Simulation summary

formula	symmetry	system	method	lowest q = 0 optical phonon frequency ν_opt (minus sign if imaginary) [1/cm]
Hf3Si4C7	R3m	-	MACE-MPA-0 (machine-learned potential)	-30.11
BaCu₂Mg₂	I4/mmm, No. 139	+1.5% [001] uniaxial strain, lateral dimensions fixed	GGA-PBEsol	94.16
Mn4Pd3Ni	P4/mmm	-	r²SCAN	76.37
Bi₂In₂Sn	C2/m, No. 12	-	GGA-PBEsol	21.04
MoMnFeAl	P4mm	-	HSEsol	175.6
AsPPdRb₂	P2₁/m, No. 11	(001)-plane biaxial strain: -2.4%	r²SCAN	58.99
Xe	P63/mmc	at 3 GPa	LDA	41.60
NiV₄	C2/m, No. 12	under biaxial strain of +3% in the (001) plane, other dimensions fixed	MEAM (force field)	142.3